DFT results

Q: What does r²SCAN+rVV10 give for TlYTe2 (#164)?
A: The net magnetic moment μ is 0.0 μB per atom.

Q: What does HSEsol give for K2AuSb (#63)?
A: The computed band gap E_g is 1.4 eV.

Task: estimate the HSE06 result for GeSiO4 (C2).
Answer: atomic volume 18 Å3/atom

Q: What does r2SCAN give for CsTlO2 (C2/c)?
A: The atomic volume is 22 Å3/atom.

Task: estimate the PBE result for LiBa4Sb3O12 (#229).
Answer: formation enthalpy -2.1 eV atom⁻¹

Q: What does r2SCAN give for Cs2CdTiTe4 (#121)?
A: The formation enthalpy is -1.0 eV atom⁻¹.

Q: What does r2SCAN give for SrCuFeF7 (#15)?
A: The net magnetic moment μ is 0.0 μB per atom.

Task: estimate the PBE result for CeScPSe (R3m).
Answer: G-modulus 48 GPa and elastic modulus (E) 118 GPa

Q: What does r²SCAN+rVV10 give for Ba3InB9O18 (#176)?
A: The crystal density is 4.22 g/cc, the energy relative to competing phases is 18 meV/atom and the atomisation energy per atom is 6.59 eV atom⁻¹.

Q: What does r2SCAN give for Li2Ba3O4 (#15)?
A: The formation enthalpy is -2.4 eV atom⁻¹.

Task: estimate the PBE result for La4BiO4I (Cmmm).
Answer: net magnetic moment μ 0.0 μB per atom

Q: What does r²SCAN+rVV10 give for RbCdBr3 (#194)?
A: The atomic volume is 33 Å3/atom.